InSrZn3 (space group I4mm) was studied in r2SCAN, where its mean interband ε2 from 800 to 2500 nm equals 28.
Within r2SCAN, CaIr4La (space group F-43m) is found to have an electrons per atom (filled shells, La 5d) of 2.4, a band centre from the Fermi level (filled shells, La 5d) of -2.91 eV, an electrons per atom (filled shells, La 4f) of 0.3, a band centre from the Fermi level (filled shells, La 4f) of -1.87 eV, an electrons per atom (filled shells, Ir 5d) of 8.0 and a band centre from the Fermi level (filled shells, Ir 5d) of -2.65 eV.
CaCsO4V (space group P21/m) was studied in r2SCAN (remark: elastically unstable), where its elastic constant (C46) equals -2.5 GPa.
Al9ErNi3 (space group R32) was studied in r2SCAN, where its reflectance (450 nm) equals 56 %, its reflectance (550 nm) equals 51 %, its reflectance (633 nm) equals 50 % and its reflectance (650 nm) equals 50 %.
Within r2SCAN, Mg3AgAu6 (space group P21/m) is found to have a volume of 17.4 Å³/atom.
Within r²SCAN shifted to the HSE06 gap, Ag2F14ZnZr2 (space group C2/m) is found to have an onset of direct absorption at 1 per μm of 3.04 eV, a calculated onset above band gap of 0.08 eV, an onset of direct absorption at 10 per μm of 3.21 eV, a direct absorption at 589 nm of 0.00 per μm and an efficiency of an ideal solar cell 0.5 μm thick by direct absorption of 3.9 %.
Within r2SCAN, Mg2PtAl3 (space group P63/mmc) is found to have a nearest neighbours (Pt–Al) of 2.60 Å and a nearest neighbours (Mg–Al) of 3.04 Å.
Within r2SCAN, CaRh5P2 (space group Immm) is found to have an absorption of a small sphere in water (400 to 700 nm) of 16 μm²/μm³ and an absorption of a small sphere in water (700 to 1350 nm) of 4.5 μm²/μm³.
Within r²SCAN+SOC, AlCo2GaHf2Ir2 (space group P-4m2) is found to have a magnetic anisotropy constant of -4.03 MJ/m³ and a magnetic anisotropy energy of -1.5 meV per magnetic atom.
Within r²SCAN+rVV10, BiCu2GaSe4 (space group I-42m) is found to have a nearest neighbours (Cu–Se) of 2.42 Å, a nearest neighbours (Ga–Se) of 2.42 Å and a nearest neighbours (Bi–Se) of 2.83 Å.
Within r2SCAN, O6Sr2YZr (space group P21/c) is found to have a states at the Fermi level per eV per atom of its element (Sr 4d) of 0.061, a states at the Fermi level per eV per atom of its element (Y 4d) of 0.037, a states at the Fermi level per eV per atom of its element (Zr 4d) of 0.022 and a states at the Fermi level per eV per atom of its element (O 2p) of 1.04.
Rb4S8ScY3 (space group R-3m) was studied in r²SCAN+rVV10, where its field gradient Vzz (Y) equals 2.53 ×10²¹ V/m², its field gradient's asymmetry (Y) equals 0.22, its field gradient Vzz (Sc) equals 0.52 ×10²¹ V/m², its field gradient's asymmetry (Sc) equals 0.00, its quadrupole coupling size (Sc) equals 2.79 MHz and its highest NQR line (Sc) equals 0.598 MHz.